DFT results

## Hf3ZrCo4Ni4In4 (space group P-43m)
BEEF-vdW results
remark: doubtful
E_f: -0.31 eV/atom